Simulation summary

When adsorbed CH<sub>3</sub>O on Ru(10-15) bearing 1.2 preadsorbed 2,3-dimethylbutadiene (dmbd) molecules per nm² (1.69 nm² cell, dmbd: 2,3-dimethylbutadiene) is calculated with RPBE//rev-vdW-DF2 (remark: the same calculation in rev-vdW-DF2 missed its lab check on clean surfaces; the clean surface's cell may differ in width), the change in adsorption energy from the clean surface (positive if weaker) is 0.00 eV.
We ran optB88-vdW//rev-vdW-DF2 on WOCl<sub>4</sub> on Si-terminated tetragonal WSi<sub>2</sub>(112) with 12.1 preadsorbed O atoms per nm² (lateral cell area: 1.24 nm²) (remark: the same calculation in rev-vdW-DF2 missed its lab check on clean surfaces; the surface itself rearranges; it may split as it lands; an adsorbed state may be short-lived; may include a further rebuilding of the surface; the clean surface was searched harder than the layer; it binds differently on the clean surface) and found that its change in adsorption energy from the clean surface (positive if weaker) is 0.80 eV.